formula, system, method, remark, result
SiO₂/Si₀.₇₅Ge₀.₂₅(110) interface with the Si₀.₇₅Ge₀.₂₅ strained to Si, "Si dangling bond (backed by three Si, a centre of the Pb family) near the interface, 0.7 Å into the Si0.75Ge0.25 from interface 2, total charge 0, reaction: Si-H + HF → Si-F + H2", DFT (r2SCAN), one path at one site in one model; an end point may not be fully relaxed; the products have a lower arrangement; not checked against measurements, reverse barrier 1.22 eV; E_FS − E_IS 0.09 eV
the reaction CF3CHCHC(CF3)O* → CF3CCHC(CF3)O* + H* on Al/Cu-terminated θ-CuAl2(101), -, optB88-vdW//rev-vdW-DF2, not checked against measurements; the surface itself rearranges, "reaction energy E_rxn, non-interacting separate adsorbates 0.18 eV"
2H-WS₂ (space group P63/mmc) with N replacing 1% of the S atoms (3.7×10²⁰ cm⁻³), "bulk layered material, ordered neutral dopants, lattice constants fixed at pristine r2SCAN+rVV10 values, SOC neglected", r2SCAN on r2SCAN+rVV10 geometries, "the same calculation in HSE06 missed its lab check; the mass is rough, as the band is strongly mixed", m*_opt (holes) 0.867 m_0; Drude plasma frequency 0.765 eV
amorphous gallium-zinc oxide (1:5 Ga:Zn), "Zn atom (bonded to 4 O at 1.98 to 2.04 Å) (the higher in coupling of 2 such), quenched, defect-free, sample ID 6", LAK on r2SCAN geometries, such values missed their lab check; a learned potential made the glass, zinc-67 quadrupolar coupling C_Q 37.3 MHz